DFT results

Task: estimate the DFT-r2SCAN result for RbPu4O12 in C2/m.
Answer: effective valence band density of states (300 K) 1.6e+20 per cm³, energy offset ΔE to the next same-spin valence band 0.24 eV and ΔE to VB top of opposite spin 1.16 eV

Q: What does r2SCAN+rVV10 give for Rb2PbBr4 in Pbam?
A: The computed minimum direct energy gap is 3.58 eV and the computed band gap including spin-orbit coupling is 2.68 eV.